Calculated properties

orthorhombic VSe [Cmcm, orthorhombic], Co<sub>V</sub> center, 1 in 16
functional: HSE
substitution energy E<sub>sub</sub>: 1.57 eV